HSE06 predicts that CaCu4P2 (space group R-3m) (remark: without LO-TO splitting) has a top zone-centre optical mode of 286 cm^-1.